First-principles data

[rev-vdW-DF2] Ge2SbAlS5 (P3m1, #156): hole mass (harmonic mean over directions) = 1.019 m_e
[rev-vdW-DF2] Pt4TiTe6Se4 (P3m1, #156), -1.2% isotropic strain within the (0001) plane: volume = 23.5 Å³ per atom